Simulation summary

Within rev-vdW-DF2, monolayer boron phosphide on a polar monolayer of α-In2Se3-type Ga2Se3 (2×2 on √3×√3 cells, rotated by 30°, the polar layer strained to fit, the polar layer's dipole away from boron phosphide, which lies on its sixfold side) (remark: not checked against measurements) is found to have an electrostatic potential step (vacuum above minus below) of -0.890 V.